Simulation summary

| crystal | case | method | remark | result |
|---|---|---|---|---|
| unsupported (0001) nanosheet of 10 cation layers taken from the wurtzite polymorph of ZnO (P6_3mc) | 2×2 cell, with 1 × (O²⁻ added on the positive face and O²⁻ taken off on the negative face) per 36 Å² cell | r2SCAN+rVV10 | not checked against measurements; the relaxation didn't fully converge | effective coordination number CN_eff for cation plane 1, starting from the surface with positive polarization charge 3.7; effective coordination number CN_eff for cation plane 2, starting from the surface with positive polarization charge 4.0; effective coordination number CN_eff for cation plane 3, starting from the surface with positive polarization charge 4.0; effective coordination number CN_eff for cation plane 4, starting from the surface with positive polarization charge 4.0; effective coordination number CN_eff for cation plane 5, starting from the surface with positive polarization charge 4.0; effective coordination number CN_eff for cation plane 6, starting from the surface with positive polarization charge 4.0 |
| freestanding (110)-oriented nonpolar Pbcn Hf0.5Zr0.5O2 thin film with a thickness of 4 cation layers | indexed on a 5.0 × 5.7 × 5.2 Å cell, Hf and Zr in alternate planes, with 2 H2O taken up on each face per 39 Å² cell | r2SCAN+rVV10 | not checked against measurements | effective coordination number (ECN) in cation layer 1 from the surface, top and bottom averaged 5.8; effective coordination number (ECN) in cation layer 2 from the surface, top and bottom averaged 5.8 |